Calculated properties

Task: estimate the rev-vdW-DF2 result for the B penetration TS at PtSi(011) (Si-terminated) (cell axes b < a < c, 1.3 B per nm², between the most stable adsorption site and the most stable site within the top 2.37 Å) (remark: the saddle leads to a state with a displaced host atom).
Answer: wavenumber ν̃ of the lower of two localised B modes across the path in a static lattice 288 cm-1 and frequency ν of the stiffer of the two B vibrations perpendicular to the diffusion path, host held fixed 584 cm-1

Task: estimate the transition-state theory with Eckart tunneling on CCSD(T)//ωB97X-D3(BJ) result for the gas-phase ligand exchange RuH3(O)F + SiH4 → RuH4(O) + SiH3F (remark: not checked against measurements; a species has a lower, rearranged form; its basis overbinds saddles with such heavy atoms, so the barrier is probably too low).
Answer: log10 rate constant (cm3 molecule-1 s-1, 100 °C, high-P limit) -14.0, log10 rate constant (cm3 molecule-1 s-1, 200 °C, high-P limit) -13.8, log10 rate constant (cm3 molecule-1 s-1, 300 °C, high-P limit) -13.7 and log10 rate constant (cm3 molecule-1 s-1, 400 °C, high-P limit) -13.6

Task: estimate the one-shot HSE06 on r²SCAN+rVV10 orbitals and geometries result for a free-standing (110) film of 6 cation layers cut from rutile (P42/mnm) TiO2 (2×1 cell, bare, doped with 1 Be for Ti and 1 O vacancy per 38 Å² cell, dopants in the middle layers) (remark: not checked against measurements; the k-mesh can miss a band edge).
Answer: ionization potential (IP) at the face with the higher vacuum level 8.49 eV and ionisation energy I measured to the lower of the slab's two vacuum levels 8.39 eV

Task: estimate the r²SCAN+rVV10 result for (Al,Mo)-codoped Hf0.5Zr0.5O2 in the non-polar Pbcn phase, with Al on 12.5% and Mo on 6.25% of cation sites (no applied stress, one SQS realization with cell contents Hf13Zr13Al4Mo2O64).
Answer: effective number of nearest neighbors of Al 5.4, mean bond length around Al 1.934 Å, effective number of nearest neighbors of Hf 5.7, mean bond length around Hf 2.071 Å, effective number of nearest neighbors of Zr 5.7 and mean bond length around Zr 2.089 Å

Task: estimate the transition-state theory with Eckart tunneling on ωB97M-V//ωB97X-D3(BJ) result for the gas-phase abstraction MoH2(EtCp)2 + H → MoH2(cyclo[C(CH2CH2)CHCHCHCH])(EtCp) + H2 (remark: not checked against measurements).
Answer: log10(k∞/k_coll) at 100 °C -7.3, log10(k∞/k_coll) at 200 °C -6.3, log10(k∞/k_coll) at 300 °C -5.7 and log10(k∞/k_coll) at 400 °C -5.2

Task: estimate the r2SCAN meta-GGA result for HfO2 in the monoclinic P21/c structure with 1.56% O-site vacancies, uncompensated (in-plane lattice fixed to that of the (001)-oriented polar phase under 0% biaxial strain, own lowest-energy orientation, Hf32O63 supercell) (remark: not checked against measurements).
Answer: ΔE relative to the polar Pca2_1 film -48.3 meV per formula unit

Task: estimate the HSE06 hybrid DFT result for a Hf–O defect pair (Hf_La–O_i) in hexagonal La2O3 (charge 0, spin 1/2, about Cs symmetry, nucleus: La with 7 O at 2.28 to 2.78 Å, 5.49 Å from the atom with the most spin) (remark: this charge is never the stable one; the isotropic part lacks core polarization).
Answer: ¹³⁹La isotropic hyperfine coupling constant 3.94 MHz and anisotropic HF constant b of ¹³⁹La (defined by A∥ = a + 2b) 0.59 MHz

Task: estimate the optB86b-vdW on r²SCAN geometries result for Re diffusion by exchange with a vacancy in AlRh (space group Pm-3m) (Al-site species + V_Al pair, chemical-potential range cut off by elemental precipitation or spontaneous vacancies, stability against other compounds not imposed) (remark: the same calculation in r2SCAN missed its lab check; diffusion in real samples may be far faster).
Answer: diffusion activation energy at the equilibrium vacancy concentration under Rh-rich conditions 3.16 eV and diffusion activation energy at the equilibrium vacancy concentration under Al-rich conditions 4.90 eV

Q: What does r2SCAN meta-GGA give for an O–O defect pair (O_P–O_P) in GaP (in the q = -2 charge state) (remark: such values missed their lab check, which had only other elements; one k-point can split like atoms by about 0.3 eV)?
A: The initial-state Ga 2p BE shift vs. pristine bulk (one atom, 1.9 Å from defect center) is -0.84 eV, the initial-state Ga 2p BE shift vs. pristine bulk (one atom, 2.1 Å from defect center) is -0.11 eV, the initial-state Ga 2p BE shift vs. pristine bulk (one atom, 2.4 Å from defect center) is -0.42 eV, the initial-state Ga 2p BE shift vs. pristine bulk (one atom, 2.9 Å from defect center) is -0.53 eV, the initial-state Ga 2p BE shift vs. pristine bulk (one atom, 3.0 Å from defect center) is -0.06 eV and the initial-state P 2p BE shift vs. pristine bulk (one atom, 3.1 Å from defect center) is -0.93 eV.

Q: What does r²SCAN ΔSCF on r²SCAN+rVV10 geometries give for a Cl atom (bonded to Al of the surface; one of 2 alike) of reacted Cl2 (split into 2 × Cl (on Al)) on bare Al(111) (coverage 0.91 per nm²) (remark: its lab check passed, but had no case like this; other products may be lower)?
A: The Cl 2p3/2 BE (vs. EF, one-point calibration to experiment) is 198.04 eV.

Q: What does r2SCAN meta-GGA give for an O atom (bonded to 4 Zn; 2.56 Å from the defect) at an O vacancy holding two H (charge 0; as two H on metals; the missing O was bonded to 1 Ga and 3 Zn; nearest metals Ga at 1.6 Å, Zn at 2.1 Å, Zn at 2.2 Å, Zn at 3.0 Å and Zn at 3.5 Å) in a-GaZnO (Ga:Zn = 1:5) (remark: not checked against measurements; a learned potential made the glass; includes a lasting rearrangement of the glass; with the core hole its sign may differ)?
A: The O 1s binding energy shift in the initial-state approximation, relative to the O mean in the pristine film is -0.20 eV and the ΔEB(O 1s, initial state) with respect to the same site in the defect-free cell is -0.31 eV.

Q: What does PBEsol on HSE06 geometries give for a Pt–Se defect pair (Pt_Si–Se_Si) in Si (charge 0, spin 1, about C3v symmetry, nucleus: Si with 4 Si at 2.36 Å, 7.7 Å from the atom with the most spin, mean of 6 alike) (remark: the ground state is unsure; a mean over unlike nuclei or directions; not a gapped ground state in this method; sensitive to the k-mesh)?
A: The Voronoi spin population of the atom is 0.010 electrons.

Task: estimate the LAK on r²SCAN geometries result for a Ga atom (bonded to 4 O; 3.77 Å from the defect) at an O vacancy holding one H (charge -1; as H on metal; the missing O was bonded to 2 Ga and 1 Zn; nearest metals Zn at 1.6 Å, Ga at 1.7 Å, Ga at 1.9 Å, Ga at 3.2 Å and Ga at 3.2 Å) in amorphous In-Ga-Zn-O (In:Ga:Zn = 1:4:1) (remark: such values missed their lab check; a learned potential made the glass; metals trap two of the electrons, and in HSE06 such forms are almost never as stable as charge +1).
Answer: ⁷¹Ga quadrupole coupling constant (C_Q) 19.1 MHz

Q: What does r²SCAN+rVV10 give for (0001)-oriented wurtzite Al0.67Sc0.33N between short-circuited titanium-terminated TiN(111) electrodes (8 cation planes thick, ordered alloy with zigzag chains of the rarer cation, rock-salt TiN strained to fit the film, abrupt single-domain model, with Hf in place of all the outermost cations at its top interface, polarized away from the top interface, at the interface that the polarization points away from) (remark: not checked against measurements; the electrode is strained by up to 5.6%)?
A: The area-normalised count of contacts from film nitrogen to electrode titanium is 25.3 per nm², the shortest distance from a film nitrogen atom to an electrode titanium atom is 2.01 Å, the interatomic distance averaged over N(film)···Ti(electrode) contacts is 2.17 Å, the area-normalised count of contacts from film hafnium to electrode titanium is 43.4 per nm², the shortest distance from a film hafnium atom to an electrode titanium atom is 2.85 Å and the interatomic distance averaged over Hf(film)···Ti(electrode) contacts is 3.38 Å.

Q: What does RPBE on r²SCAN geometries give for Y diffusion by exchange with a vacancy in Al3Ni2 (space group P-3m1) (substituting for Al, as a complex with a vacant Al site) (remark: not checked against measurements; activation energies built on it missed their lab check)?
A: The migration barrier within the (001) plane is 2.36 eV, the upper limit on the migration energy for diffusion in all three dimensions is 2.67 eV and the highest saddle-point energy for solute jumps, relative to the most stable solute–vacancy pair is 2.36 eV.

Task: estimate the ωB97M-V//ωB97X-D3(BJ) result for the product complex of the gas-phase reaction Hf(CH3O)(MeCp)2(CH3) + HOSiH2OSiH2OH → Hf(OSiH2OSiH2OH)(CH3O)(MeCp)(CH3) + MeCpH (singlet; path: direct proton transfer from the second OH; second reactant: a molecular model of a pair of neighbouring silanols; surface modeled: silica; MeCpH: 1-methylcyclopentadiene) (remark: not checked against measurements).
Answer: 298 K enthalpy referenced to the isolated reactants -78.8 kJ mol⁻¹

Q: What does r²SCAN+rVV10 give for layered hexagonal Al0.75Sc0.25N kept flat, O substituting on 6.25% of the anion sites, with vacancies on 2.08% of the cation sites compensating (on a wurtzite-phase (0001) template at -3% epitaxial strain, single quasirandom Al35Sc12N45O3 supercell)?
A: The volume per cation is 19.72 Å³, the ratio of lattice constants c/a is 1.493 and the mean of the two in-plane normal stresses (positive in tension) is -45.7 GPa.

Q: What does binary-encounter-Bethe (BEB) theory on G0W0 levels//ωB97X-D3(BJ) give for gaseous LaCl2(OtBu) (name: (tert-butoxo)dichlorolanthanum) (remark: not checked against measurements)?
A: The peak total electron-impact ionisation cross-section is 26.0 Å² and the electron kinetic energy at the ionisation cross-section peak (E_peak) is 72 eV.

Task: estimate the r2SCAN meta-GGA result for AsB (space group F-43m) (sheared along [1-10] on (110), cell otherwise free to relax).
Answer: shear stress based on instantaneous area at a shear strain γ of 42% 25.6 GPa, shear stress based on instantaneous area at a shear strain γ of 45.5% 25.5 GPa and shear stress based on instantaneous area at a shear strain γ of 49% 24.7 GPa

Q: What does r2SCAN meta-GGA give for an excess oxygen atom in a-W50Si20N30 (in one cell, at the most stable site, with nearby atoms Si 1.65, W 2.00, W 2.15 Å away) (remark: a learned potential made the glass)?
A: The net Bader charge of the oxygen atom is -1.43 e, the approximate partial volume of O is 11.8 Å³ and the maximum host-atom displacement d_max (found for tungsten) is 0.56 Å.

Task: estimate the r2SCAN meta-GGA result for B on C's site in 4H-SiC (space group P63mc) (4H polytype, charge +1, C3v symmetry, atom: the defect's B, with 4 Si as neighbours) (remark: may depend on the cell's size and k-points).
Answer: largest eigenvalue of the on-site force-constant matrix (all other atoms held fixed) 23.3 eV/Å², middle eigenvalue of the on-site force-constant matrix with all other atoms held fixed 15.3 eV/Å² and smallest eigenvalue of the on-site force-constant matrix with all other atoms held fixed 13.8 eV/Å²

Q: What does r2SCAN meta-GGA give for K on Si's site in RuSi (space group Pm-3m) (rich limits set by the pure elements or spontaneous vacancies, ignoring other compounds) (remark: not checked against measurements; may not be converged with the cell's size)?
A: The solution energy of K under Ru-rich conditions, relative to bulk K is 4.49 eV and the solution energy of K under Si-rich conditions, relative to bulk K is 4.76 eV.

Q: What does harmonic transition-state theory on RPBE//rev-vdW-DF2 give for the surface reaction MoF5* → MoF4* + F* on silicon-terminated tetragonal MoSi2(112) precovered with 3.2 N(CH3)2/nm² (supercell area of 1.24 nm²) (remark: an adsorbed state may be short-lived; it may split as it lands; no saddle, as the path falls straight to the products; may be too fast, as any rise to the separated fragments isn't counted; further bonds break past the saddle)?
A: The log10 of the forward rate coefficient in s⁻¹ at 200 °C is 8.6, the log10 of the forward rate coefficient in s⁻¹ at 300 °C is 9.3 and the log10 of the forward rate coefficient in s⁻¹ at 400 °C is 9.8.

Task: estimate the ωB97M-V/SMD//B3LYP-D4 result for the oxidation of the Si-Si bond of SiH2-Si by H2O2 with NH3 in water, on an edge of a ten-atom silicon cage capped with H as on a (100) face (cluster model) (1 mol dm⁻³ preassociated etchant, 3 further water molecules treated explicitly, oxidation in more than one elementary step) (remark: this method missed its lab check).
Answer: gas-phase electronic contribution to the activation free energy at 25 °C 46.5 kJ mol⁻¹, continuum solvation contribution to the Gibbs energy of activation at 25 °C -30.1 kJ mol⁻¹, ZPE part of the Gibbs barrier (25 °C) 7.2 kJ mol⁻¹, thermal enthalpy contribution to ΔG‡ at 25 °C -0.2 kJ mol⁻¹ and −TΔ‡S (25 °C) 59.3 kJ mol⁻¹